First-principles data

Task: estimate the TASK result for C_i near the nitrided SiO2/4H-SiC(11-20) interface (5.3 Å from interface 2 in the amorphous SiO2 layer, with 1 O and 1 Si nearest neighbors at charge +2 versus 1 O and 2 Si at charge -1) (remark: one site in one model; shallow levels aren't counted; includes a wider rearrangement of the stack).
Answer: lowest-energy charge state throughout the 4H-SiC gap 0.00 e

Q: What does HSE06-D3(BJ)//r2SCAN+rVV10 give for the ligand transfer F* + CH3COCl → Cl* + CH3COF, which hands Cl to a top Zn atom (originally bonded to 4 F and 1 O) on fluorinated wurtzite ZnO(10-10), with 11.9 F per nm² (1.34 nm² cell) (remark: not checked against measurements; the surface is metastable, as it has a lower form)?
A: The energy of the most stable bound state found, relative to the separated reactants is -1.41 eV and the ΔE (most strongly bound state found → separated products) is 0.60 eV.

Task: estimate the r2SCAN+rVV10//rev-vdW-DF2 result for Al(CH3CH(CH2)CH3)2(dmap) adsorbed on Al-terminated Ni2Al3(10-11) (dmap: 1-dimethylamino-2-propoxide) (remark: the same calculation in rev-vdW-DF2 missed its lab check on binding energies).
Answer: harmonic free energy of adsorption at 10 Pa and 200 °C -0.53 eV, harmonic free energy of adsorption at 10 Pa and 300 °C -0.21 eV and harmonic free energy of adsorption at 10 Pa and 400 °C 0.10 eV

Task: estimate the r²SCAN result for Y interstitial in hydrogenated amorphous silicon (a-Si:H, 10 at.% H) (Fermi level in the centre of the gap) (remark: not checked against measurements; a learned potential made the glass).
Answer: energetically favoured charge state 1 e

Task: estimate the LAK on r2SCAN geometries result for a Zn atom (bonded to 4 O; 2.90 Å from the defect) at interstitial H (charge +1; as a hydroxyl; nearest metals Zn at 2.4 Å, Zn at 2.5 Å, In at 2.6 Å, In at 2.9 Å and Zn at 2.9 Å) in amorphous ternary oxide containing indium and zinc in a mole ratio of 1 to 3 (remark: such values missed their lab check; a learned potential made the glass; includes a lasting rearrangement of the glass; the sign means little, as η is near 1).
Answer: ⁶⁷Zn C_Q -18.2 MHz

Q: What does harmonic transition-state theory on rev-vdW-DF2 give for the reaction Ir(EtCp)(cod)* + O* → Ir(cyclo[CCH2CH2CHCHCH2CH2CH])(EtCp)* + OH* on Ir(111) precovered with 5.0 O per nm² (1.61 nm² cell, cod: 1,5-cyclooctadiene) (remark: this method missed its lab check on clean surfaces' barriers; a lower path, on which other bonds change too, may exist; only an estimate, as no saddle converged; may be too fast, as any rise to the separated fragments isn't counted)?
A: The common logarithm of the rate constant of the forward reaction in s⁻¹ per site, at 200 °C and unit coverages is 4.0, the common logarithm of the rate constant of the forward reaction in s⁻¹ per site, at 300 °C and unit coverages is 5.5 and the common logarithm of the rate constant of the forward reaction in s⁻¹ per site, at 400 °C and unit coverages is 6.5.

Q: What does DD-r2SCAN give for an Al-on-Ge substitution in argutite (GeO2) (total magnetic moment 1 μB for q = 0 and 0 μB for q = -1) (remark: such values missed their lab check)?
A: The effective phonon frequency ħΩ for charge state 0 in the 0/-1 configuration coordinate diagram is 40 meV, the reorganisation energy λ for q = -1, starting at the q = 0 equilibrium geometry is 1.51 eV, the Huang–Rhys factor for lattice relaxation after the charge-state change 0 → -1, evaluated in charge state -1 is 30, the effective phonon frequency ħΩ for charge state -1 in the 0/-1 configuration coordinate diagram is 45 meV and the emission FWHM at 0 K for electron capture in charge state 0 is 0.66 eV.

Q: What does DD-r2SCAN give for a F–vacancy defect pair (F_{O}–V_{O}) in α-quartz SiO2 (spin-polarized, total moment 1 μB at charge state +2 and 0 μB at charge state +1, not the lowest-energy structure but a metastable one at charge state +2) (remark: one charge is never the lowest (negative U); the pair isn't bound at some charges)?
A: The mass-weighted atomic displacement between the relaxed +2 and +1 charge states is 5.36 amu^½ Å and the largest atom displacement on changing charge state, +2/+1 is 0.57 Å.

Task: estimate the PBEsol on HSE06 geometries result for Zr on Ga's site next to interstitial O in beta-Ga2O3 (C2/m) (charge 0, spin 1/2, on the Ga site with 6 O at a mean 2.00 Å, about C1 symmetry, nucleus: Zr with 7 O at 2.05 to 2.24 Å, part of the defect, 2.08 Å from the atom with the most spin) (remark: this charge is never the stable one; the isotropic part lacks core polarization).
Answer: axial hyperfine parameter b of ⁹¹Zr (defined by A∥ = a + 2b) -0.80 MHz

Task: estimate the r²SCAN result for a Cl–H defect pair (Cl_{Te}–H_{i}) in zinc-blende CdTe (F-43m) (charge 0, Cs symmetry, local vibrational mode: the highest of 4, an asymmetric Cd-H-Cd stretch) (remark: rough, as the stretch pulls hard on its neighbours).
Answer: harmonic vibrational frequency 1439 cm^-1, harmonic frequency calculated in the 64-atom host supercell with one k-point 1431 cm^-1 and harmonic LVM frequency ω after D-for-H substitution at the defect 1019 cm^-1

Q: What does r²SCAN give for interstitial Rh in zinc-blende GaAs (F-43m) (charge -1)?
A: The 3-atom average of the Ga net atomic charge (Bader) at 2.5 Å from the defect center is 0.66 e, the 3-atom average of the As net atomic charge (Bader) at 2.5 Å from the defect center is -0.63 e, the net Bader charge of one arsenic atom located 3.1 Å from the centre of the defect is -0.65 e, the 3-atom average of the Ga net atomic charge (Bader) at 3.3 Å from the defect center is 0.67 e, the 3-atom average of the As net atomic charge (Bader) at 4.1 Å from the defect center is -0.66 e and the net Bader charge of one gallium atom located 4.2 Å from the centre of the defect is 0.67 e.

Task: estimate the HISS result for O vacancy in the vicinity of the a-HfO2/a-La2O3 interface (distance to interface 2 = 1.2 Å, in a-HfO2, nearest neighbors 3 × Hf, 1 × La) (remark: one site in one model; shallow levels aren't counted; a lower structure may be missing).
Answer: equilibrium trap charge state with EF at Ev of a-La2O3 2 e and stable charge state with the Fermi level at the conduction band minimum of a-La2O3 0.00 e

Task: estimate the r2SCAN+rVV10 on rev-vdW-DF2 geometries result for an ordered monolayer of the carboxylic acid C13H26O2 (R-COOH → RCOO* + ½ H2, R = dodecyl) on clean RuAl(110) surface (coverage 3.99 molecules nm⁻², 1 per surface cell) (remark: this kind of calculation missed its lab check; r2SCAN+rVV10's magnetism here may be an artefact; such changes were mostly too negative).
Answer: coating-induced work function change -1.10 eV

Task: estimate the rev-vdW-DF2 result for HCl* on Al/Co-terminated CoAl(110) precovered with 7.7 Cl*/nm² (supercell area of 0.91 nm²).
Answer: net Bader charge of the adsorbate -0.01 e, Δφ on adsorption 0.21 eV and highest harmonic wavenumber of the adsorbate 2736 cm^-1

Task: estimate the r²SCAN result for a Sc-on-Zr substitution in ZrN (Fm-3m).
Answer: Sc Bader charge 1.77 e, magnetic moment on the Sc atom 0 μ_B and shortest Sc-N interatomic distance 2.27 Å

Task: estimate the r2SCAN on HSE06 geometries result for a Ca–Zr defect pair (Ca_{Y}–Zr_{Y}) in cubic Y2O3 (charge +1, spin 1/2, on the Y site with 6 O at a mean 2.28 Å and the Y site with 6 O at a mean 2.28 Å, about C1 symmetry, nucleus: O with 4 Y at 2.26 to 2.35 Å, 2.83 Å from the atom with the most spin).
Answer: ¹⁷O NQCC -1.90 MHz and Voronoi atomic spin population ρ 0.091 electrons

Q: What does r²SCAN give for a Ga-on-Zn substitution in Zn3MgSe4 (P-43m) (ordered phase of the alloy)?
A: The Ga–Se nearest-neighbour bond length for charge +1 is 2.43 Å and the gallium displacement from the lattice site in the +1 charge state is 0.02 Å.

Task: estimate the r2SCAN-D4//ωB97X-D3(BJ) result for the gas-phase dissociation BMe2(NiPr2) → BMe2 + NiPr2 (remark: not checked against measurements).
Answer: bond dissociation energy at 0 K 4.68 eV

Task: estimate the LC-ωPBE-D3(BJ)/SMD//B3LYP-D4 result for the aqueous-phase reaction of HF and H3O⁺ with the Si cluster model SiH2(OH)-SiH3 that breaks the Si–Si bond (associative mechanism, not the lowest pathway located, 3 additional explicit waters, preformed etchant complex at 1 mol/L) (remark: this method missed its lab check).
Answer: Gibbs free energy barrier at 25 °C (largest rise from the reactants or any preceding minimum) 119.0 kJ mol⁻¹

Q: What does binary-encounter-Bethe (BEB) theory on G0W0 levels//ωB97X-D3(BJ) give for gaseous SiCpF2 (name: (cyclopentadienyl)difluorosilicon) (remark: not checked against measurements)?
A: The ⟨σ_ion v⟩ for Maxwellian electrons at kT_e = 2 eV is 4.5e-16 m³/s, the ⟨σ_ion v⟩ for Maxwellian electrons at kT_e = 3 eV is 3.3e-15 m³/s, the ⟨σ_ion v⟩ for Maxwellian electrons at kT_e = 5 eV is 2.1e-14 m³/s and the ⟨σ_ion v⟩ for Maxwellian electrons at kT_e = 10 eV is 1.1e-13 m³/s.

Task: estimate the r2SCAN+rVV10 result for the reaction Te-O + HF → Te-F + H-O of one molecule with one Te-O bond in TeO2 (amorphous) (one 1.89 Å bond in a 107° Te–O–Te bridge, selected for low TS energy, attacked Te center bearing 4 O, leaving O shared by 2 Te, evaluated prior to the molecule's arrival) (remark: a learned potential made the glass).
Answer: Bader charge on the attacked Te atom 2.33 e and net atomic charge of the leaving O from Bader analysis -1.14 e

Q: What does RPBE//rev-vdW-DF2 give for the reaction Ru(C2H5)Cp(CO)2* + O* → Ru(C2H5)Cp(CO)* + CO2* on Ru(10-11) (remark: the saddle is only one stage's, and another may be higher; the barrier may be far too high, as the path may not begin at the reactant's lowest pose; DFT didn't follow the whole path)?
A: The activation energy relative to the separately adsorbed reactants is 1.66 eV.

Q: What does dielectric-dependent r2SCAN hybrid on r2SCAN geometries give for Be substituting for Ga at the Ga core of a 30° Shockley partial in GaSb (F-43m) (Burgers vector 1/6⟨112⟩, line along ⟨110⟩, glide plane (111), core structure: glide set, with its core atoms paired along the line, one defect per 17.3 Å of line) (remark: the same calculation in r2SCAN missed its lab check in Si; only the best place tried, as it's hardly bound or is repelled; includes the potential of a charged line, which depends on the cell; an electronic state is unsure)?
A: The segregation energy to the dislocation for charge state -1, sign chosen so that positive means attraction is -0.08 eV.

Q: What does PBEsol on HSE06 geometries give for a Ta–Y defect pair (Ta_{Hf}–Y_{Hf}) in ZrHfO4 (Pc) (polar orthorhombic phase, Hf and Zr in alternate (001) planes, charge +1, spin 1/2, about C1 symmetry, nucleus: Ta with 7 O at 1.93 to 2.20 Å, part of the defect, 4.32 Å from the atom with the most spin) (remark: a lower, rearranged state exists)?
A: The Voronoi atomic spin population ρ is 0.000 electrons.